Calculated properties

We ran PBEsol0 on S substituting for O (next to 2 Nb and 1 V) in VNbO4 (P2/c) (1 in 16) and found that its calculated maximum gap around the Fermi energy is 2.989 eV, its calculated energy of the lowest unoccupied state relative to the highest occupied state is 2.989 eV, its total magnetization of the cell is 8 μB and its highest spin moment of any atom is 1.684 μB.
When NaC2O2 (P2_1/c, No. 14) is calculated with r²SCANh, the calculated maximum gap around the Fermi energy is 3.821 eV and the calculated energy of the lowest unoccupied state relative to the highest occupied state is 3.821 eV.
When Sb substituting for Te (next to 1 Hg and 3 Zn) in HgZnSTe (P2) (16.7% Sb) is calculated with HSE06+D3(BJ), the calculated maximum gap around the Fermi energy is 1.081 eV and the calculated energy of the lowest unoccupied state relative to the highest occupied state is 0.000 eV.
We ran r2SCAN meta-GGA on a neutral H_i center in Cs2PaF7 (C2/c, No. 15) (supercell of 40 atoms) and found that its calculated maximum gap around the Fermi energy is 3.093 eV and its calculated energy of the lowest unoccupied state relative to the highest occupied state is 3.093 eV.
When a Zr_Ta center in Au3TaSe4 (P-43m, No. 215) (sublattice concentration 1/4) is calculated with HSE06 hybrid DFT, the calculated maximum gap around the Fermi energy is 1.214 eV and the calculated energy of the lowest unoccupied state relative to the highest occupied state is 0.000 eV.
When Sb substituting for Se (site 1 of 2) in ScInSe2 (R3m) (1 in 26) is calculated with r2SCAN meta-GGA, the calculated maximum gap around the Fermi energy is 0.383 eV and the calculated energy of the lowest unoccupied state relative to the highest occupied state is 0.000 eV.
We ran PBE0 on a neutral V_S center in Mg3Cd3STe5 (P3m1, No. 156) (supercell of 48 atoms) and found that its calculated maximum gap around the Fermi energy is 1.863 eV and its calculated energy of the lowest unoccupied state relative to the highest occupied state is 1.863 eV.
We ran HSE06 hybrid DFT on a K_Ba center in Ba2LaFeO6 (Fm-3m, No. 225) (sublattice concentration 1/8) (remark: not the ground state) and found that its calculated maximum gap around the Fermi energy is 1.827 eV, its calculated energy of the lowest unoccupied state relative to the highest occupied state is 0.000 eV, its total magnetization of the cell is 13 μB and its highest spin moment of any atom is 2.849 μB.